When Al₅As₂NSb₂ in R3m, No. 160 is calculated with N12, the V/N is 22.0 Å³ per atom.

When Co₅Cr in P6̄2m, No. 189 is calculated with PET-OMat-S (machine-learned potential), the V/N is 10.8 Å³ per atom.